{"formula": "cubic AlIn₃As₄", "sg": "P4̄3m, #215", "case": "yttrium replacing aluminum, ordered alloy", "xc": "HSE06", "distance from the Y atom to its nearest neighbour, As (charge 0) [Å]": 2.76, "displacement of the Y atom from the lattice site (charge 0) [Å]": 0.03}